First-principles data

α-quartz SiO2(10-10) with 7.6 vicinal silanols per nm², etch step (*O)3Si(OH) + HF(g) + NH3(g) → (*O)2SiF(OH) + *OH + NH3(g) (HF breaking the Si-O back bond, with NH3 as the proton's relay), 1.31 nm² supercell by RPBE//r2SCAN+rVV10 (remark: r2SCAN+rVV10 missed its lab check on barriers) => barrier height ΔE‡ above the adsorbed pre-reaction complex 2.10 eV, E(TS) − E(separated reactants) 1.32 eV, backward barrier from the surface-bound products 0.32 eV
F-terminated Si(100)-(2×1), one F per dimer atom, etch step (*Si)2GeF2 + HF(g) → (*Si)GeF3 + *SiH (HF breaking the Ge-Si back bond; once the site has reacted with 1 F2; Ge in place of the reacting Si atom), surface unit cell of 1.18 nm² by rev-vdW-DF2//r2SCAN+rVV10 (remark: r2SCAN+rVV10 missed its lab check on barriers) => barrier height measured from the adsorbed state 1.69 eV, energy of the transition state relative to the isolated reactants 1.40 eV, backward reaction barrier 1.56 eV, effective activation energy E$_a$,eff (largest uphill climb from any state to a later one) 1.69 eV